Simulation summary

1. Fm-3m HfN(100) on R-3m SrCN2(01-12): r2SCAN+rVV10 shortest nearest-neighbor distance across the interface 2.25 Å, interface dipole (ID) 0.96 eV
2. I4/mmm In(110) on I23 Bi12GeO20(100): r2SCAN+rVV10 shortest nearest-neighbor distance across the interface 2.10 Å
3. P4/mmm TiAlN2(001) [rock salt (100)] grown on Amm2 BaTiO3(100): r2SCAN+rVV10 shortest nearest-neighbor distance across the interface 1.97 Å, interface dipole (ID) -2.79 eV
4. P6322 Ni3N(10-11) on P63/mmc MoSe2(0001): r2SCAN+rVV10 shortest nearest-neighbor distance across the interface 2.15 Å, interface dipole (ID) -0.04 eV
5. Pm-3m YZn(110) on Pm-3m Mg3NF3(100): r2SCAN+rVV10 shortest nearest-neighbor distance across the interface 2.36 Å, interface dipole (ID) 1.18 eV
6. Fm-3m YSb(100) grown on Fm-3m TmN(100): r2SCAN+rVV10 shortest nearest-neighbor distance across the interface 2.29 Å, interface dipole (ID) 0.79 eV
7. Pnma NiSi(001) on I41/amd HfSiO4(110): r2SCAN+rVV10 shortest nearest-neighbor distance across the interface 1.71 Å, interface dipole (ID) 0.43 eV
8. Fm-3m Co2FeSi(111) grown on P63/mmc MoTe2(0001): r2SCAN+rVV10 shortest nearest-neighbor distance across the interface 2.33 Å, interface dipole (ID) 0.00 eV
9. P63/mmc Ti(10-11) grown on Cm AlGa3N4(010) [wurtzite (11-20)]: r2SCAN+rVV10 shortest nearest-neighbor distance across the interface 1.95 Å, interface dipole (ID) 0.11 eV
10. I-43d Y2C3(100) grown on P42/nmc HfO2(001): r2SCAN+rVV10 shortest nearest-neighbor distance across the interface 2.08 Å, interface dipole (ID) -0.24 eV
11. Fm-3m Co2FeAl(100) on Pmc21 InGaN2(100) [wurtzite (11-20)]: r2SCAN+rVV10 shortest nearest-neighbor distance across the interface 1.89 Å, interface dipole (ID) -0.74 eV
12. P21/c MoO2(10-1) grown on Cm ScAl3N4(010) [wurtzite (11-20)]: r2SCAN+rVV10 shortest nearest-neighbor distance across the interface 1.76 Å, interface dipole (ID) 2.07 eV